Relaxed structures from a DFT study of S on C's site at the Si core of the 30° Shockley partial in SiC (F-43m)

They can include metastable forms and reference structures, such as a clean host or a free molecule. Learned potentials proposed many of the starting structures, and made any amorphous part.

The defect in the dipole's cell (C287SSi288), relaxed in r2SCAN:
576
Lattice="16.4965 -15.1155 0.7512 15.6266 15.1155 -0.6638 0 0 12.3218" pbc="T T T"
C 9.616 7.213 -0.267
Si 20.336 5.351 -0.17
C 20.32 7.228 -0.173
Si 11.413 7.838 -0.183
Si 22.09 7.862 -0.228
C 11.431 9.743 -0.158
Si 13.272 2.821 -0.093
C 13.223 4.708 -0.142
C 18.57 4.716 -0.128
Si 15.004 5.335 -0.123
C 14.988 7.223 -0.13
Si 16.768 7.849 -0.127
C 16.774 9.737 -0.1
Si 13.234 10.366 -0.1
Si 18.551 10.362 -0.121
C 18.573 12.248 -0.068
Si 11.668 0.297 0.04
C 13.288 12.262 -0.028
Si 15.087 12.898 -0.013
C 9.974 -0.365 0.116
Si 9.988 -2.253 0.23
Si 20.609 -2.185 0.164
C 22.497 -5.362 0.317
S 24.338 -2.744 0.296
Si 24.317 -5.001 0.412
Si 8.252 -4.815 0.367
C 8.273 -2.996 0.362
C 6.462 -5.391 0.454
Si 4.71 -2.235 0.55
Si 26.459 -2.093 0.718
C 4.738 -0.338 0.66
Si 3.052 0.318 0.747
C 31.691 -0.321 0.848
Si 29.942 0.324 0.902
C 3.238 2.209 0.916
C 26.352 -0.256 0.973
Si 5.06 2.816 0.976
Si 26.527 2.901 1.139
C 5.097 4.707 1.059
C 26.544 4.768 1.17
Si 6.904 5.304 1.195
C 7.369 -0.504 1.26
C 8.786 2.14 1.319
C 24.755 2.345 1.254
C 10.528 4.693 1.332
Si 22.991 5.392 1.285
C 22.982 7.257 1.295
Si 8.716 7.826 1.259
Si 10.566 2.803 1.386
Si 21.261 2.857 1.394
C 15.902 4.711 1.425
C 21.232 4.735 1.361
Si 12.314 5.328 1.382
Si 17.674 5.341 1.413
C 12.309 7.221 1.37
C 17.658 7.225 1.407
Si 14.095 7.848 1.409
Si 19.431 7.853 1.379
C 14.112 9.74 1.439
C 19.431 9.733 1.401
C 23.084 -0.283 1.487
Si 19.586 0.326 1.543
C 14.178 2.194 1.47
C 19.511 2.208 1.457
Si 15.947 2.826 1.469
Si 15.898 10.369 1.451
C 15.944 12.26 1.516
Si 17.729 12.895 1.501
C 12.523 -0.327 1.618
C 17.838 -0.317 1.576
Si 9.002 0.265 1.572
Si 14.276 0.309 1.58
Si 24.738 0.533 1.606
C 14.403 -12.898 1.695
Si 16.19 -12.269 1.674
C 16.231 -10.381 1.732
Si 18.018 -9.755 1.743
Si 16.215 -4.718 1.738
C 16.166 -2.835 1.685
Si 12.606 -2.211 1.706
Si 17.929 -2.2 1.677
Si 12.691 -9.733 1.78
C 12.689 -7.855 1.798
C 18.029 -7.865 1.765
Si 14.464 -7.229 1.766
Si 19.814 -7.243 1.804
C 14.443 -5.348 1.753
C 19.806 -5.35 1.781
Si 10.886 -4.734 1.817
Si 21.584 -4.723 1.834
C 10.853 -2.854 1.781
C 21.527 -2.829 1.755
Si 7.36 -2.304 1.842
C 23.415 -7.901 1.924
Si 9.134 -7.245 1.897
C 9.123 -5.379 1.91
C 25.239 -5.369 1.995
Si 5.576 -4.763 2.01
C 5.591 -2.892 2.039
Si 23.202 -2.071 1.996
Si 27.048 -4.747 2.13
Si 5.801 0.272 2.116
C 27.129 -2.846 2.241
Si 28.943 -2.214 2.292
C 2.195 -0.326 2.281
Si 0.451 0.317 2.332
C 29.048 -0.319 2.427
Si 27.325 0.347 2.532
C 5.991 2.151 2.507
C 27.385 2.236 2.652
Si 25.66 5.39 2.732
Si 7.821 2.738 2.784
Si 23.888 2.955 2.823
C 7.817 4.656 2.77
C 23.875 4.803 2.813
Si 9.614 5.303 2.849
C 9.617 7.211 2.822
C 22.157 2.241 2.937
C 13.22 4.704 2.94
Si 20.338 5.355 2.91
C 20.322 7.234 2.907
Si 11.413 7.841 2.901
Si 22.092 7.87 2.851
C 11.43 9.742 2.927
Si 22.205 0.361 3.049
C 11.483 2.179 2.967
C 16.852 2.199 3.019
Si 13.265 2.816 2.99
Si 18.612 2.834 2.993
C 18.571 4.718 2.952
Si 15.003 5.333 2.959
C 14.989 7.222 2.951
Si 16.77 7.851 2.953
C 16.78 9.741 2.98
Si 13.229 10.362 2.985
Si 18.561 10.368 2.959
C 18.605 12.259 3.011
C 15.187 -0.321 3.124
C 20.478 -0.305 3.109
Si 11.585 0.299 3.133
Si 16.938 0.314 3.103
C 13.286 12.258 3.069
Si 15.079 12.897 3.076
C 17.062 -12.903 3.204
Si 18.86 -12.274 3.215
C 13.507 -2.841 3.244
C 18.839 -2.832 3.246
Si 15.266 -2.206 3.213
C 9.79 -0.345 3.216
Si 13.537 -12.257 3.257
C 13.568 -10.372 3.305
C 18.906 -10.383 3.285
Si 20.705 -9.766 3.34
Si 15.349 -9.746 3.283
C 15.354 -7.86 3.303
Si 17.136 -7.233 3.303
C 11.784 -5.357 3.342
C 17.116 -5.347 3.287
Si 13.551 -4.722 3.294
Si 18.896 -4.723 3.305
Si 9.944 -2.22 3.314
Si 20.601 -2.192 3.269
C 10.03 -7.864 3.411
C 20.722 -7.867 3.356
Si 22.518 -7.252 3.436
Si 11.801 -7.233 3.351
C 22.523 -5.333 3.397
C 24.336 -2.754 3.426
C 6.455 -5.373 3.535
Si 8.217 -4.734 3.454
Si 24.32 -4.695 3.482
C 8.179 -2.818 3.454
Si 4.772 -2.243 3.626
C 4.95 -0.35 3.717
Si 26.198 -2.181 3.758
Si 3.152 0.304 3.81
C 31.665 -0.322 3.937
Si 29.923 0.323 3.999
Si 24.781 0.531 3.961
C 3.263 2.198 3.99
Si 5.076 2.808 4.05
C 26.428 -0.313 4.058
C 5.105 4.706 4.133
Si 26.538 2.909 4.226
C 24.78 2.344 4.339
C 26.549 4.774 4.252
Si 6.908 5.313 4.268
Si 8.708 7.864 4.329
C 8.752 2.122 4.419
C 10.521 4.684 4.416
C 21.229 4.739 4.441
Si 22.988 5.396 4.371
C 22.981 7.26 4.375
C 14.18 2.193 4.548
C 19.506 2.211 4.537
Si 10.553 2.789 4.474
Si 15.947 2.826 4.547
Si 21.255 2.861 4.48
C 15.903 4.711 4.504
Si 12.312 5.324 4.465
Si 17.674 5.341 4.493
C 12.307 7.218 4.452
C 17.658 7.224 4.487
Si 14.095 7.846 4.489
Si 19.43 7.852 4.459
C 14.113 9.738 4.519
C 19.429 9.73 4.484
Si 15.899 10.367 4.532
C 23.196 -0.267 4.587
Si 14.278 0.308 4.641
Si 19.575 0.328 4.631
C 15.947 12.259 4.593
Si 17.732 12.896 4.574
C 12.529 -0.331 4.665
C 17.829 -0.316 4.661
C 14.399 -12.898 4.778
Si 16.186 -12.267 4.756
C 16.23 -10.379 4.813
Si 18.017 -9.75 4.825
C 18.031 -7.861 4.846
Si 14.464 -7.229 4.849
C 14.443 -5.347 4.836
Si 16.214 -4.718 4.819
C 10.853 -2.859 4.836
C 16.162 -2.835 4.767
C 21.568 -2.81 4.83
Si 12.606 -2.214 4.772
Si 17.923 -2.2 4.762
Si 8.93 0.258 4.824
Si 12.694 -9.73 4.863
C 12.69 -7.853 4.881
Si 19.819 -7.235 4.882
C 19.812 -5.342 4.86
Si 10.887 -4.737 4.883
Si 21.596 -4.706 4.911
Si 23.353 -2.137 4.889
C 23.418 -7.891 4.998
Si 9.134 -7.247 4.958
C 9.124 -5.382 4.955
C 25.222 -5.335 5.051
Si 5.574 -4.767 5.102
Si 7.338 -2.298 5.104
Si 27.027 -4.732 5.206
C 5.579 -2.901 5.152
C 27.07 -2.836 5.296
C 2.208 -0.323 5.325
Si 28.89 -2.209 5.364
Si 0.458 0.317 5.389
Si 5.724 0.29 5.37
C 29.013 -0.314 5.525
Si 27.26 0.34 5.615
C 5.959 2.176 5.606
C 7.341 -0.492 5.684
C 27.379 2.232 5.734
Si 25.654 5.393 5.812
Si 7.801 2.756 5.874
Si 23.89 2.913 5.889
C 7.81 4.669 5.85
C 23.878 4.782 5.887
Si 9.61 5.315 5.925
C 9.612 7.225 5.893
Si 22.09 7.863 5.933
C 11.501 2.18 6.045
C 22.152 2.236 6.006
C 13.225 4.707 6.02
C 18.568 4.718 6.032
Si 15.005 5.335 6.039
Si 20.334 5.354 5.99
C 14.989 7.222 6.031
C 20.319 7.231 5.987
Si 11.409 7.847 5.978
Si 16.769 7.849 6.034
C 11.426 9.747 6.002
Si 18.552 10.362 6.04
Si 22.243 0.357 6.088
C 16.848 2.199 6.1
Si 13.273 2.821 6.069
Si 18.609 2.836 6.073
C 16.776 9.735 6.061
Si 13.225 10.366 6.061
C 18.576 12.247 6.094
C 13.275 12.26 6.134
Si 15.077 12.897 6.149
C 15.168 -0.32 6.206
C 20.494 -0.302 6.167
Si 11.668 0.296 6.201
Si 16.926 0.313 6.184
C 17.066 -12.903 6.278
Si 13.531 -12.262 6.34
Si 18.865 -12.275 6.29
C 13.494 -2.837 6.325
C 18.844 -2.829 6.318
Si 15.256 -2.205 6.293
Si 20.616 -2.19 6.322
C 9.975 -0.366 6.277
C 13.567 -10.374 6.387
C 18.908 -10.384 6.36
Si 20.706 -9.768 6.417
Si 15.348 -9.747 6.364
C 15.354 -7.861 6.383
C 20.723 -7.869 6.435
Si 11.796 -7.229 6.431
Si 17.136 -7.234 6.383
C 11.774 -5.351 6.423
C 17.119 -5.346 6.367
Si 13.544 -4.72 6.375
Si 18.9 -4.717 6.381
Si 9.989 -2.254 6.391
C 10.021 -7.851 6.491
Si 22.52 -7.246 6.511
C 22.52 -5.335 6.476
Si 8.252 -4.815 6.528
C 8.274 -2.995 6.523
C 24.323 -2.761 6.487
C 6.463 -5.39 6.615
Si 24.314 -4.693 6.552
Si 4.711 -2.234 6.711
Si 26.155 -2.174 6.825
C 4.739 -0.338 6.821
Si 3.054 0.319 6.908
C 31.687 -0.321 7.01
C 26.306 -0.286 7.12
Si 29.935 0.32 7.064
C 3.239 2.21 7.077
Si 5.062 2.819 7.137
C 5.1 4.712 7.22
Si 26.522 2.9 7.297
C 26.543 4.768 7.33
C 7.37 -0.504 7.421
C 24.749 2.353 7.411
Si 6.905 5.315 7.353
Si 22.99 5.394 7.444
Si 8.708 7.866 7.402
C 8.787 2.141 7.479
Si 10.567 2.804 7.545
Si 21.257 2.863 7.546
C 10.529 4.694 7.489
C 21.23 4.739 7.519
Si 12.315 5.33 7.543
C 12.308 7.223 7.529
C 22.981 7.259 7.455
Si 19.431 7.853 7.54
C 23.08 -0.292 7.631
C 14.178 2.193 7.632
C 19.508 2.211 7.614
Si 15.946 2.826 7.63
C 15.903 4.711 7.586
Si 17.674 5.341 7.574
C 17.658 7.224 7.569
Si 14.095 7.848 7.569
C 14.111 9.74 7.597
C 19.432 9.732 7.562
Si 15.897 10.368 7.611
C 17.832 -0.316 7.733
Si 9.003 0.266 7.732
Si 14.275 0.309 7.741
Si 19.58 0.327 7.693
Si 24.726 0.535 7.74
C 15.943 12.259 7.673
Si 17.728 12.894 7.659
Si 16.188 -12.27 7.835
C 16.16 -2.835 7.842
Si 17.92 -2.199 7.83
C 12.523 -0.328 7.779
C 14.403 -12.901 7.856
C 16.231 -10.381 7.893
Si 18.018 -9.754 7.904
Si 12.689 -9.733 7.941
C 18.03 -7.865 7.926
Si 14.463 -7.23 7.927
C 14.442 -5.349 7.913
C 19.805 -5.348 7.939
Si 16.213 -4.719 7.897
C 10.853 -2.854 7.942
C 21.539 -2.824 7.897
Si 12.606 -2.211 7.867
Si 23.306 -2.145 7.901
C 12.688 -7.855 7.959
Si 19.816 -7.239 7.962
Si 10.886 -4.734 7.978
Si 21.585 -4.712 7.978
Si 7.361 -2.304 8.003
C 23.417 -7.889 8.08
Si 9.134 -7.244 8.058
C 9.123 -5.378 8.071
C 25.223 -5.333 8.129
Si 5.577 -4.763 8.171
C 5.593 -2.892 8.2
Si 27.027 -4.728 8.284
Si 5.802 0.272 8.277
C 27.07 -2.832 8.362
Si 28.892 -2.215 8.429
C 2.194 -0.326 8.44
Si 0.45 0.317 8.49
C 29.031 -0.32 8.583
Si 27.297 0.327 8.669
C 5.991 2.151 8.668
C 27.376 2.227 8.808
Si 7.821 2.739 8.943
C 7.816 4.657 8.928
Si 25.658 5.391 8.891
Si 23.883 2.958 8.977
C 23.874 4.806 8.973
Si 9.613 5.306 9.001
C 9.615 7.214 8.967
Si 22.093 7.869 9.013
C 11.483 2.179 9.128
C 22.149 2.247 9.084
C 13.22 4.705 9.1
C 18.572 4.717 9.113
Si 15.003 5.333 9.119
Si 20.338 5.355 9.07
C 14.989 7.222 9.111
C 20.322 7.233 9.068
Si 11.411 7.846 9.056
Si 16.77 7.851 9.114
C 11.425 9.748 9.082
C 16.78 9.74 9.14
Si 13.226 10.365 9.139
Si 18.561 10.367 9.12
Si 22.189 0.369 9.158
C 16.852 2.199 9.18
Si 13.266 2.816 9.151
Si 18.612 2.834 9.153
C 13.277 12.261 9.207
C 18.605 12.259 9.171
Si 15.074 12.898 9.225
C 15.187 -0.321 9.285
C 20.467 -0.304 9.257
Si 11.585 0.299 9.294
Si 16.938 0.314 9.263
C 17.062 -12.903 9.364
Si 13.53 -12.261 9.414
Si 18.86 -12.274 9.375
C 18.906 -10.384 9.446
Si 15.347 -9.747 9.443
C 17.114 -5.348 9.447
C 13.507 -2.841 9.406
C 18.826 -2.832 9.394
Si 15.266 -2.207 9.374
Si 20.581 -2.19 9.375
C 9.79 -0.346 9.377
C 13.565 -10.374 9.465
Si 20.705 -9.766 9.501
C 15.352 -7.861 9.463
C 20.721 -7.867 9.516
Si 11.801 -7.233 9.511
Si 17.134 -7.234 9.462
C 11.784 -5.357 9.503
Si 13.551 -4.723 9.455
Si 18.893 -4.724 9.459
C 24.326 -2.75 9.536
Si 9.945 -2.221 9.476
C 10.03 -7.863 9.571
Si 22.516 -7.251 9.59
C 22.518 -5.332 9.555
Si 8.218 -4.734 9.615
Si 24.312 -4.69 9.621
C 8.18 -2.818 9.615
C 6.456 -5.373 9.696
Si 4.772 -2.243 9.786
Si 26.187 -2.179 9.899
C 4.95 -0.35 9.877
Si 3.151 0.303 9.969
C 31.662 -0.322 10.093
Si 29.919 0.324 10.147
Si 24.774 0.541 10.094
C 26.413 -0.312 10.222
C 3.262 2.196 10.15
Si 5.075 2.805 10.21
C 5.103 4.702 10.293
Si 26.534 2.911 10.379
C 26.548 4.775 10.411
Si 6.906 5.304 10.426
C 24.775 2.346 10.496
Si 22.989 5.395 10.533
C 22.981 7.259 10.537
Si 8.713 7.831 10.479
C 8.752 2.122 10.579
Si 10.553 2.789 10.633
Si 21.257 2.857 10.637
C 10.52 4.685 10.572
C 21.231 4.736 10.603
Si 12.311 5.324 10.624
C 12.306 7.219 10.609
C 17.657 7.224 10.649
Si 14.094 7.847 10.648
Si 19.43 7.851 10.621
C 19.429 9.73 10.646
Si 23.153 -2.034 10.725
C 23.159 -0.212 10.713
C 14.181 2.193 10.709
C 19.507 2.209 10.698
Si 15.948 2.826 10.709
C 15.903 4.71 10.666
Si 17.674 5.34 10.654
C 14.111 9.74 10.676
Si 15.898 10.368 10.69
C 15.945 12.26 10.747
Si 17.731 12.896 10.731
C 12.53 -0.33 10.827
C 17.83 -0.316 10.822
Si 14.28 0.308 10.803
Si 19.574 0.327 10.786
C 14.397 -12.898 10.936
Si 16.184 -12.267 10.915
C 16.163 -2.835 10.928
Si 12.607 -2.214 10.934
Si 17.924 -2.2 10.92
C 16.228 -10.38 10.973
Si 18.015 -9.752 10.985
Si 12.693 -9.73 11.022
C 12.69 -7.853 11.042
C 18.028 -7.863 11.007
Si 14.464 -7.229 11.009
Si 19.814 -7.24 11.039
C 14.443 -5.347 10.997
C 19.806 -5.347 11.019
Si 10.887 -4.737 11.045
Si 16.214 -4.718 10.98
C 10.854 -2.859 10.997
C 21.507 -2.816 10.958
Si 8.93 0.258 10.985
Si 9.134 -7.247 11.119
C 9.124 -5.383 11.117
Si 21.582 -4.716 11.054
C 23.414 -7.901 11.155
C 25.233 -5.358 11.194
Si 5.574 -4.768 11.263
C 5.578 -2.901 11.313
Si 7.338 -2.298 11.265
Si 27.039 -4.739 11.367
C 27.099 -2.832 11.448
Si 28.924 -2.205 11.508
C 2.206 -0.324 11.485
Si 0.457 0.317 11.546
Si 5.723 0.289 11.53
C 29.019 -0.309 11.681
C 7.341 -0.492 11.844
Si 27.273 0.362 11.756
C 5.958 2.174 11.767
C 27.38 2.243 11.89
Si 7.801 2.752 12.035
C 7.809 4.665 12.012
Si 25.654 5.392 11.973
Si 23.892 2.909 12.052
C 23.879 4.778 12.05
Si 9.612 5.305 12.087
C 11.5 2.181 12.206
C 22.154 2.234 12.171
Si 18.612 2.833 12.235
C 20.494 -0.303 12.331
Si 16.93 0.312 12.347
Si 22.235 0.36 12.255
C 16.85 2.198 12.262
C 17.064 -12.904 12.438
Si 18.862 -12.277 12.45
C 15.171 -0.32 12.368
Si 13.534 -12.257 12.498
C 13.568 -10.372 12.547
C 18.905 -10.388 12.52
Si 15.349 -9.746 12.524
C 15.354 -7.86 12.544
Si 17.135 -7.234 12.544
C 17.12 -5.346 12.528
Si 13.545 -4.72 12.536
Si 18.901 -4.719 12.543
C 13.497 -2.837 12.487
C 18.846 -2.83 12.481
Si 15.26 -2.205 12.455
Si 20.701 -9.779 12.577
C 20.713 -7.88 12.596
Si 11.797 -7.229 12.592
C 11.775 -5.351 12.584
C 10.022 -7.852 12.652
Si 22.508 -7.284 12.673
